Simulation summary

At the r2SCAN level, alpha-TeO$_2$ (P4$_1$2$_1$2) (-3% biaxial strain parallel to (110), zero out-of-plane strain) shows an energy difference ΔE with respect to the unstrained lattice of 12.00 meV atom⁻¹ and a direction-averaged in-plane stress σ$_{ip}$ (positive for tension) of -4.799 GPa.